Computed values

Sn2HfBa3O9 (Pmmm), on the lattice of Ba3HfTi2O9 by PW91 => average electron effective mass 0.27 m₀
Al4GaP5 (Imm2) by DFT (PBEsol) (remark: doubtful) => average electron effective mass 0.33 m₀